DFT results

* zinc blende PTl (211) surface: r²SCAN surface energy 0.5 J/m²
* half-Heusler TiPtGe (F-43m), (111) surface: r²SCAN surface energy 1.8 J/m²
* Ni$_{2}$Ru (013) surface (Immm): r²SCAN surface energy 2.2 J/m²
* Ca2BiO4 (Pbam), (130) surface: r²SCAN surface energy 0.6 J/m²
* Rb2Mn3O4 (C2/c), (110) surface: r²SCAN surface energy 0.4 J/m²
* beta-CNb$_{2}$ (11$\bar{2}$1) surface: r²SCAN surface energy 2.7 J/m²
* BBaBiO$_{4}$ (201) surface (Pnma): r2SCAN+rVV10 surface energy 0.6 J/m²
* CsNbO$_{6}$U (100) surface (P2$_{1}$/c): r²SCAN surface energy 0.2 J/m²
* Mo$_{2}$NbW$_{3}$ (332) surface (Imma): r²SCAN surface energy 3.4 J/m²
* Ba$_{4}$BiOSb (110) surface (I4mm): r2SCAN+rVV10 surface energy 0.6 J/m²
* 4H-SiC (P63mc), (20-21) surface: r²SCAN (remark: may be polar) surface energy 3.5 J/m² [expt.: SiC (hexagonal, P63mc): mean surface energy = 3 J/m²]
* Ge2N3H (Cmc21), (010) surface: r²SCAN surface energy 1.5 J/m²
* Ga$_{3}$NO$_{3}$ (02$\bar{2}$1) surface (R$\bar{3}$m): r²SCAN (remark: may be polar) surface energy 1.9 J/m²
* As$_{2}$Ba$_{2}$Cd (021) surface (Cmc2$_{1}$): r²SCAN (remark: may be polar) surface energy 0.7 J/m²
* NdAg2Si2 (112) (No. 139): r²SCAN surface energy 1.2 J/m²
* Ti3C2As (P63/mmc), (20-21) surface: r²SCAN surface energy 1.9 J/m²
* Mg4CdTe5 (I-4), (210) surface: r2SCAN+rVV10 surface energy 0.5 J/m²
* Hf$_{3}$Sn (100) surface (I4/mmm): r²SCAN surface energy 1.7 J/m²
* Ba$_{4}$In$_{6}$O$_{13}$ (211) surface (Iba2): r²SCAN surface energy 1.0 J/m²
* Ge$_{3}$Mg$_{2}$O$_{8}$ (111) surface (C2/m): r²SCAN surface energy 1.0 J/m²
* Y3Rh4Hg (R-3m), (11-20) surface: PBEsol surface energy 1.4 J/m²
* SmBiTe3 (R3m), (0001) surface: r2SCAN+D4 surface energy 0.1 J/m²
* RbLa2Ti2TaO10 (P4mm), (110) surface: r²SCAN surface energy 1.2 J/m²
* Be2GeSiP4 (I-4), (101) surface: r²SCAN surface energy 1.2 J/m²